Calculated properties

We ran ωB97M-V/SMD//B3LYP-D4 with no outer waters and a literature proton hydration energy on the aqueous [Cu(C3H4N2)3(H2O)2]²⁺/[Cu(C3H4N2)3]⁺ couple with release of 2 H2O (ligand, in any protonation state: imidazole) (remark: this method missed its lab check; the method's mean absolute error on like measurements is 0.49 V) and found that its standard reduction potential vs. SHE is 0.50 V.
When the aqueous half-reaction [WOF5(OH)]²⁻ + H⁺ + e⁻ ⇌ [WOF5]²⁻ + H2O is calculated with ωB97M-V/SMD//B3LYP-D4 with no outer waters (remark: this method missed its lab check; the method's mean absolute error on like measurements is 0.49 V), the standard reduction potential vs. SHE is 0.43 V.
We ran PBE0-D3(BJ)/SMD//B3LYP-D4 with no outer waters on the half-cell reaction [WO2F3(H2O)]⁻(aq) + H⁺(aq) + e⁻ ⇌ [WOF3(OH)(H2O)]⁻(aq) (remark: the same calculation in ωB97M-V/SMD missed its lab check; the method's mean absolute error on like measurements is 0.38 V) and found that its standard reduction potential vs. SHE is -0.52 V.
When the aqueous half-reaction [SnCl2(H2O)4]²⁺ + 2 e⁻ ⇌ [SnCl2(H2O)] + 3 H2O is calculated with r²SCAN-D4/SMD//B3LYP-D4 with 12 explicit outer waters (remark: the method's mean absolute error on like measurements is 0.30 V), the standard reduction potential vs. SHE is 0.18 V.